First-principles data

wurtzite Zn0.67Mg0.33O with Al on 8.33% of the cation sites and compensating vacancies on 4.17% of the cation sites (stress-free, one quasi-random Zn26Mg16Al4O48 cell) was studied in PBEsol (remark: not checked against measurements), where its ε<sub>11</sub>^S (static, ⊥ c) equals 7.87 and its static dielectric constant along c at fixed strain equals 9.48.
Within r2SCAN-D4//ωB97X-D3(BJ), the gas-phase dissociative electron attachment e⁻ + Ta(NtBu)(NEt2)3 → Ta(NEt2)3 + NtBu⁻ (remark: not checked against measurements) is found to have an E<sub>th</sub> (thermochemical, 0 K) of 5.90 eV.
An O atom (bonded to 1 Ga and 2 Zn; 3.77 Å from the defect) at interstitial H (charge +1; as a hydroxyl; nearest metals Zn at 2.2 Å, Zn at 2.6 Å, In at 2.6 Å, In at 2.7 Å and In at 2.8 Å) in amorphous oxide with a metal composition of In:Ga:Zn = 4:2:3 was studied in r2SCAN (remark: not checked against measurements; a learned potential made the glass; without the cell's charged background, about 0.2 eV higher per unit of positive charge; with the core hole its sign may differ), where its ΔE<sub>B</sub>(O 1s, initial state) with respect to the pristine-film O average equals -0.05 eV and its initial-state O 1s core-level shift (CLS) from the same atom's binding energy in the pristine structure equals 0.16 eV.
Within PBEsol, Cl<sub>i</sub> migration in zinc-blende AlAs (path: the lowest for long-range travel, charge +1) (remark: not checked against measurements) is found to have an E<sub>mig</sub> of 1.28 eV, a volume of migration, defined as +∂E<sub>m</sub>/∂p of 3.4 Å^3, a minimum ∂E<sub>m</sub>/∂ε<sub>biax</sub> over orientations, (001) plane, tensile strain positive of -37 meV/%, a highest slope of migration energy vs. tensile biaxial strain in the (001) plane among hop orientations of 29 meV/%, a lowest (signed) strain coefficient of the migration energy among orientations, under uniaxial tension along [110] of -18 meV/% and a max. dE_m/dε over orientations (uniaxial stress ∥ [110], tensile ε > 0) of 15 meV/%.